Relaxed structures from a DFT study of atomic I adsorbed on Ir(111) precovered with 13.6 F per nm²

They can include metastable forms and reference structures, such as a clean host or a free molecule. Learned potentials proposed many of the starting structures, and made any amorphous part.

A slab (F14IIr96), relaxed in rev-vdW-DF2 with the first 64 atoms held:
111
Lattice="10.9144 0 0 -5.4572 9.4522 0 0 0 27.5" pbc="T T F"
Ir 1.364 0.788 6
Ir 4.093 0.788 6
Ir 6.822 0.788 6
Ir 9.55 0.788 6
Ir 0 3.151 6
Ir 2.729 3.151 6
Ir 5.457 3.151 6
Ir 8.186 3.151 6
Ir -1.364 5.514 6
Ir 1.364 5.514 6
Ir 4.093 5.514 6
Ir 6.822 5.514 6
Ir -2.729 7.877 6
Ir 0 7.877 6
Ir 2.729 7.877 6
Ir 5.457 7.877 6
Ir 0 0 8.228
Ir 2.729 0 8.228
Ir 5.457 0 8.228
Ir 8.186 0 8.228
Ir -1.364 2.363 8.228
Ir 1.364 2.363 8.228
Ir 4.093 2.363 8.228
Ir 6.822 2.363 8.228
Ir -2.729 4.726 8.228
Ir 0 4.726 8.228
Ir 2.729 4.726 8.228
Ir 5.457 4.726 8.228
Ir -4.093 7.089 8.228
Ir -1.364 7.089 8.228
Ir 1.364 7.089 8.228
Ir 4.093 7.089 8.228
Ir 0 1.575 10.456
Ir 2.729 1.575 10.456
Ir 5.457 1.575 10.456
Ir 8.186 1.575 10.456
Ir -1.364 3.938 10.456
Ir 1.364 3.938 10.456
Ir 4.093 3.938 10.456
Ir 6.822 3.938 10.456
Ir -2.729 6.301 10.456
Ir 0 6.301 10.456
Ir 2.729 6.301 10.456
Ir 5.457 6.301 10.456
Ir -4.093 8.665 10.456
Ir -1.364 8.665 10.456
Ir 1.364 8.665 10.456
Ir 4.093 8.665 10.456
Ir 1.364 0.788 12.684
Ir 4.093 0.788 12.684
Ir 6.822 0.788 12.684
Ir 9.55 0.788 12.684
Ir 0 3.151 12.684
Ir 2.729 3.151 12.684
Ir 5.457 3.151 12.684
Ir 8.186 3.151 12.684
Ir -1.364 5.514 12.684
Ir 1.364 5.514 12.684
Ir 4.093 5.514 12.684
Ir 6.822 5.514 12.684
Ir -2.729 7.877 12.684
Ir 0 7.877 12.684
Ir 2.729 7.877 12.684
Ir 5.457 7.877 12.684
Ir 2.743 0.002 14.916
Ir 5.48 0.005 14.927
Ir 8.199 0.001 14.944
Ir 1.369 2.354 14.946
Ir 4.099 2.359 14.941
Ir 6.836 2.363 14.946
Ir -2.719 4.725 14.944
Ir 0 4.723 14.946
Ir 2.73 4.719 14.941
Ir 5.464 4.712 14.935
Ir -1.35 7.088 14.914
Ir 1.368 7.085 14.94
Ir 4.089 7.09 14.933
Ir 6.822 7.084 14.896
Ir -5.449 9.451 14.943
Ir -1.353 2.362 14.955
Ir 0.022 1.549 17.104
Ir 2.727 1.548 17.09
Ir 5.471 1.576 17.087
Ir 8.201 1.572 17.1
Ir 1.36 3.929 17.093
Ir 4.093 3.92 17.084
Ir 6.834 3.948 17.096
Ir -1.369 3.953 17.105
Ir -2.754 6.318 17.13
Ir -0.019 6.299 17.09
Ir 2.72 6.295 17.082
Ir 5.422 6.274 17.064
Ir -4.078 8.623 17.128
Ir -1.329 8.674 17.053
Ir 1.381 8.661 17.084
Ir 4.116 8.655 17.095
F 0.03 1.529 19.005
F 2.73 1.51 18.996
F 5.477 1.577 18.98
F 8.204 1.569 18.992
F 1.365 3.926 18.986
F 4.088 3.911 18.978
F -1.377 3.962 19.006
F 6.841 3.969 19.002
F 5.351 6.228 19.013
F -0.044 6.313 18.996
F 2.716 6.288 18.976
F 4.142 8.642 19.001
F -1.246 8.716 19.003
F 1.388 8.657 18.978
I -3.411 7.477 19.426

A slab (F14IIr96), relaxed in rev-vdW-DF2 with the first 64 atoms held:
111
Lattice="10.9144 0 0 -5.4572 9.4522 0 0 0 27.5" pbc="T T F"
Ir 1.364 0.788 6
Ir 4.093 0.788 6
Ir 6.822 0.788 6
Ir 9.55 0.788 6
Ir 0 3.151 6
Ir 2.729 3.151 6
Ir 5.457 3.151 6
Ir 8.186 3.151 6
Ir -1.364 5.514 6
Ir 1.364 5.514 6
Ir 4.093 5.514 6
Ir 6.822 5.514 6
Ir -2.729 7.877 6
Ir 0 7.877 6
Ir 2.729 7.877 6
Ir 5.457 7.877 6
Ir 0 0 8.228
Ir 2.729 0 8.228
Ir 5.457 0 8.228
Ir 8.186 0 8.228
Ir -1.364 2.363 8.228
Ir 1.364 2.363 8.228
Ir 4.093 2.363 8.228
Ir 6.822 2.363 8.228
Ir -2.729 4.726 8.228
Ir 0 4.726 8.228
Ir 2.729 4.726 8.228
Ir 5.457 4.726 8.228
Ir -4.093 7.089 8.228
Ir -1.364 7.089 8.228
Ir 1.364 7.089 8.228
Ir 4.093 7.089 8.228
Ir 0 1.575 10.456
Ir 2.729 1.575 10.456
Ir 5.457 1.575 10.456
Ir 8.186 1.575 10.456
Ir -1.364 3.938 10.456
Ir 1.364 3.938 10.456
Ir 4.093 3.938 10.456
Ir 6.822 3.938 10.456
Ir -2.729 6.301 10.456
Ir 0 6.301 10.456
Ir 2.729 6.301 10.456
Ir 5.457 6.301 10.456
Ir -4.093 8.665 10.456
Ir -1.364 8.665 10.456
Ir 1.364 8.665 10.456
Ir 4.093 8.665 10.456
Ir 1.364 0.788 12.684
Ir 4.093 0.788 12.684
Ir 6.822 0.788 12.684
Ir 9.55 0.788 12.684
Ir 0 3.151 12.684
Ir 2.729 3.151 12.684
Ir 5.457 3.151 12.684
Ir 8.186 3.151 12.684
Ir -1.364 5.514 12.684
Ir 1.364 5.514 12.684
Ir 4.093 5.514 12.684
Ir 6.822 5.514 12.684
Ir -2.729 7.877 12.684
Ir 0 7.877 12.684
Ir 2.729 7.877 12.684
Ir 5.457 7.877 12.684
Ir 2.735 -0.001 14.939
Ir 5.466 0.002 14.942
Ir -1.355 2.351 14.944
Ir 1.372 2.357 14.945
Ir 4.099 2.36 14.945
Ir 6.824 2.354 14.942
Ir 0.008 4.721 14.938
Ir 2.737 4.722 14.944
Ir 5.46 4.721 14.938
Ir 8.191 4.704 14.91
Ir -1.343 7.096 14.91
Ir 1.379 7.086 14.944
Ir 4.094 7.09 14.937
Ir 6.81 7.096 14.908
Ir 2.738 9.447 14.941
Ir 5.457 9.451 14.937
Ir -2.724 6.298 17.027
Ir 0.004 1.572 17.095
Ir 2.735 1.565 17.091
Ir 5.467 1.57 17.091
Ir 8.197 1.574 17.098
Ir 1.367 3.937 17.088
Ir 4.105 3.938 17.091
Ir -1.369 3.951 17.086
Ir 6.84 3.95 17.087
Ir -0.014 6.299 17.086
Ir 2.733 6.299 17.095
Ir 5.49 6.298 17.091
Ir -4.074 8.637 17.092
Ir -1.365 8.643 17.087
Ir 1.371 8.656 17.098
Ir 4.106 8.656 17.167
F 0.031 1.597 19.013
F 2.742 1.562 18.985
F 5.468 1.57 18.984
F 8.184 1.597 19.016
F 1.371 3.935 18.981
F 4.112 3.934 18.985
F -1.38 3.977 18.988
F 6.861 3.974 18.988
F -0.041 6.295 18.988
F 2.726 6.265 19.013
F 5.536 6.275 19.019
F -4.031 8.61 19.019
F -1.375 8.612 18.988
F 1.345 8.656 19.015
I 4.113 8.653 19.682

A slab (F14IIr96), relaxed in rev-vdW-DF2 with the first 64 atoms held:
111
Lattice="10.9144 0 0 -5.4572 9.4522 0 0 0 27.5" pbc="T T F"
Ir 1.364 0.788 6
Ir 4.093 0.788 6
Ir 6.822 0.788 6
Ir 9.55 0.788 6
Ir 0 3.151 6
Ir 2.729 3.151 6
Ir 5.457 3.151 6
Ir 8.186 3.151 6
Ir -1.364 5.514 6
Ir 1.364 5.514 6
Ir 4.093 5.514 6
Ir 6.822 5.514 6
Ir -2.729 7.877 6
Ir 0 7.877 6
Ir 2.729 7.877 6
Ir 5.457 7.877 6
Ir 0 0 8.228
Ir 2.729 0 8.228
Ir 5.457 0 8.228
Ir 8.186 0 8.228
Ir -1.364 2.363 8.228
Ir 1.364 2.363 8.228
Ir 4.093 2.363 8.228
Ir 6.822 2.363 8.228
Ir -2.729 4.726 8.228
Ir 0 4.726 8.228
Ir 2.729 4.726 8.228
Ir 5.457 4.726 8.228
Ir -4.093 7.089 8.228
Ir -1.364 7.089 8.228
Ir 1.364 7.089 8.228
Ir 4.093 7.089 8.228
Ir 0 1.575 10.456
Ir 2.729 1.575 10.456
Ir 5.457 1.575 10.456
Ir 8.186 1.575 10.456
Ir -1.364 3.938 10.456
Ir 1.364 3.938 10.456
Ir 4.093 3.938 10.456
Ir 6.822 3.938 10.456
Ir -2.729 6.301 10.456
Ir 0 6.301 10.456
Ir 2.729 6.301 10.456
Ir 5.457 6.301 10.456
Ir -4.093 8.665 10.456
Ir -1.364 8.665 10.456
Ir 1.364 8.665 10.456
Ir 4.093 8.665 10.456
Ir 1.364 0.788 12.684
Ir 4.093 0.788 12.684
Ir 6.822 0.788 12.684
Ir 9.55 0.788 12.684
Ir 0 3.151 12.684
Ir 2.729 3.151 12.684
Ir 5.457 3.151 12.684
Ir 8.186 3.151 12.684
Ir -1.364 5.514 12.684
Ir 1.364 5.514 12.684
Ir 4.093 5.514 12.684
Ir 6.822 5.514 12.684
Ir -2.729 7.877 12.684
Ir 0 7.877 12.684
Ir 2.729 7.877 12.684
Ir 5.457 7.877 12.684
Ir 2.727 0.002 14.911
Ir 8.185 -0.001 14.945
Ir 10.905 0.006 14.925
Ir -1.364 2.363 14.945
Ir 1.372 2.359 14.941
Ir 4.104 2.352 14.947
Ir -2.724 4.724 14.944
Ir 0.008 4.712 14.934
Ir 2.742 4.718 14.941
Ir 5.472 4.721 14.947
Ir -1.354 7.083 14.894
Ir 1.38 7.089 14.934
Ir 4.1 7.084 14.941
Ir 6.819 7.089 14.912
Ir 0.005 9.449 14.944
Ir 6.825 2.361 14.953
Ir -4.11 8.673 17.049
Ir 2.75 1.544 17.092
Ir 5.457 1.549 17.105
Ir 0.006 1.573 17.084
Ir 8.19 1.573 17.098
Ir -1.358 3.947 17.098
Ir 1.383 3.92 17.082
Ir 4.113 3.926 17.091
Ir 6.843 3.951 17.104
Ir -2.687 6.316 17.128
Ir 0.051 6.272 17.065
Ir 2.754 6.295 17.082
Ir 5.495 6.298 17.092
Ir -1.358 8.621 17.128
Ir 1.359 8.654 17.098
Ir 4.097 8.66 17.083
F 2.754 1.508 18.997
F 5.455 1.526 19.006
F 0.011 1.572 18.977
F 8.198 1.567 18.991
F 1.395 3.914 18.976
F 4.116 3.924 18.984
F -1.352 3.964 19.003
F 6.862 3.963 19.006
F 0.118 6.232 19.018
F 2.765 6.288 18.976
F 5.526 6.311 18.997
F 1.345 8.641 19.003
F -4.169 8.706 19.003
F 4.102 8.657 18.977
I -2.024 7.474 19.422

A slab (F14IIr96), relaxed in rev-vdW-DF2 with the first 64 atoms held:
111
Lattice="10.9144 0 0 -5.4572 9.4522 0 0 0 27.5" pbc="T T F"
Ir 1.364 0.788 6
Ir 4.093 0.788 6
Ir 6.822 0.788 6
Ir 9.55 0.788 6
Ir 0 3.151 6
Ir 2.729 3.151 6
Ir 5.457 3.151 6
Ir 8.186 3.151 6
Ir -1.364 5.514 6
Ir 1.364 5.514 6
Ir 4.093 5.514 6
Ir 6.822 5.514 6
Ir -2.729 7.877 6
Ir 0 7.877 6
Ir 2.729 7.877 6
Ir 5.457 7.877 6
Ir 0 0 8.228
Ir 2.729 0 8.228
Ir 5.457 0 8.228
Ir 8.186 0 8.228
Ir -1.364 2.363 8.228
Ir 1.364 2.363 8.228
Ir 4.093 2.363 8.228
Ir 6.822 2.363 8.228
Ir -2.729 4.726 8.228
Ir 0 4.726 8.228
Ir 2.729 4.726 8.228
Ir 5.457 4.726 8.228
Ir -4.093 7.089 8.228
Ir -1.364 7.089 8.228
Ir 1.364 7.089 8.228
Ir 4.093 7.089 8.228
Ir 0 1.575 10.456
Ir 2.729 1.575 10.456
Ir 5.457 1.575 10.456
Ir 8.186 1.575 10.456
Ir -1.364 3.938 10.456
Ir 1.364 3.938 10.456
Ir 4.093 3.938 10.456
Ir 6.822 3.938 10.456
Ir -2.729 6.301 10.456
Ir 0 6.301 10.456
Ir 2.729 6.301 10.456
Ir 5.457 6.301 10.456
Ir -4.093 8.665 10.456
Ir -1.364 8.665 10.456
Ir 1.364 8.665 10.456
Ir 4.093 8.665 10.456
Ir 1.364 0.788 12.684
Ir 4.093 0.788 12.684
Ir 6.822 0.788 12.684
Ir 9.55 0.788 12.684
Ir 0 3.151 12.684
Ir 2.729 3.151 12.684
Ir 5.457 3.151 12.684
Ir 8.186 3.151 12.684
Ir -1.364 5.514 12.684
Ir 1.364 5.514 12.684
Ir 4.093 5.514 12.684
Ir 6.822 5.514 12.684
Ir -2.729 7.877 12.684
Ir 0 7.877 12.684
Ir 2.729 7.877 12.684
Ir 5.457 7.877 12.684
Ir 5.449 0.004 14.908
Ir 8.206 0.006 14.912
Ir -1.359 2.364 14.942
Ir 1.369 2.359 14.946
Ir 4.097 2.365 14.942
Ir 6.83 2.361 14.938
Ir -2.724 4.728 14.938
Ir 0 4.72 14.943
Ir 2.737 4.72 14.942
Ir 5.464 4.724 14.945
Ir -4.085 7.085 14.938
Ir -1.363 7.082 14.933
Ir 1.368 7.07 14.91
Ir 4.099 7.088 14.937
Ir -5.449 9.447 14.943
Ir -2.729 9.445 14.943
Ir 1.367 8.659 17.029
Ir 0.005 1.569 17.09
Ir 2.74 1.567 17.091
Ir 5.475 1.551 17.085
Ir 8.184 1.556 17.091
Ir -1.356 3.937 17.095
Ir 1.37 3.938 17.093
Ir 4.1 3.935 17.091
Ir 6.825 3.933 17.094
Ir 0.015 6.312 17.096
Ir 2.723 6.316 17.083
Ir 5.459 6.298 17.093
Ir -4.083 8.661 17.097
Ir -1.338 8.66 17.09
Ir 4.079 8.661 17.087
Ir -2.719 6.3 17.166
F 5.493 1.524 18.986
F 8.172 1.521 18.991
F 0.006 1.565 18.983
F 2.746 1.566 18.984
F -1.341 3.908 19.014
F 1.376 3.937 18.986
F 4.101 3.932 18.984
F 6.815 3.896 19.011
F 0.063 6.343 19.021
F 2.711 6.341 18.985
F 5.43 6.301 19.011
F -4.098 8.681 19.015
F -1.282 8.681 19.017
F 4.049 8.66 18.989
I -2.715 6.299 19.681
